Gd$_2$Fe$_3$Ni$_7$(013) in No. 12 / r2SCAN / specific surface energy: 1.98 J/m2
Ni$_2$MnCl$_6$(0001) in No. 164 / r2SCAN+U+rVV10 / specific surface energy: 0.12 J/m2
MgWMo$_2$N$_6$(11$\bar{2}$0) in No. 160 / r2SCAN / specific surface energy: 3.46 J/m2
Sc$_3$CoGa$_{11}$(100) in No. 123, no spin / r2SCAN / specific surface energy: 1.19 J/m2
SrCaAg$_2$As$_2$(11$\bar{2}$4) in No. 164 / r2SCAN+rVV10 / specific surface energy: 0.94 J/m2
LiTaI6 in R-3, (11-20) surface / r2SCAN+rVV10 / specific surface energy: 0.21 J/m2
Sc$_4$PtAu$_3$(211) in No. 229 / r2SCAN / specific surface energy: 1.31 J/m2
Sb$_2$As(01$\bar{1}$1) in No. 164 / r2SCAN+rVV10 / specific surface energy: 0.50 J/m2
Nb2CuZn3Ga2 in Fmmm, (010) surface / r2SCAN / specific surface energy: 1.86 J/m2
GaCd₂AsS₂ in P3m1, (11-21) slab / r2SCAN+rVV10 (remark: may be polar) / specific surface energy: 0.87 J/m2
Ti$_3$Mn$_3$GaGe$_2$(11$\bar{2}$1) in No. 189 / r2SCAN / specific surface energy: 1.75 J/m2
TaBeB in P-6m2, (0001) surface / r2SCAN / specific surface energy: 4.09 J/m2
La$_3$Pd$_3$Se$_4$(211) in No. 220 / r2SCAN / specific surface energy: 0.60 J/m2
InSCl(001) in No. 61 / r2SCAN / specific surface energy: 0.04 J/m2
HfBeGe(10$\bar{1}$1) in No. 194 / r2SCAN / specific surface energy: 2.00 J/m2
TiNb2 in P-3m1, (0001) surface / r2SCAN+rVV10 / specific surface energy: 2.34 J/m2
Mg$_2$ScS$_3$(10$\bar{1}$3) in No. 194 / r2SCAN+rVV10 / specific surface energy: 1.17 J/m2
Sr10Mg5W3Mo2O30 in I4/m, (110) surface / r2SCAN / specific surface energy: 1.29 J/m2
Cs$_2$Sn$_2$S$_3$(100) in No. 199 / r2SCAN (remark: perhaps lowered by a distortion) / specific surface energy: 0.28 J/m2
Zr2CoNiGeSb in R3m, (01-18) surface, no spin / r2SCAN (remark: may be polar) / specific surface energy: 2.06 J/m2
CaSi(BO3)2 in R-3, (11-26) surface / r2SCAN / specific surface energy: 0.92 J/m2
SrBrF$_3$(10$\bar{1}$3) in No. 187 / r2SCAN (remark: may be polar) / specific surface energy: 0.41 J/m2
NaTa$_3$N$_5$(010) in No. 63 / r2SCAN / specific surface energy: 1.04 J/m2
MnGe$_3$O$_8$(010) in No. 65 / r2SCAN / specific surface energy: 1.08 J/m2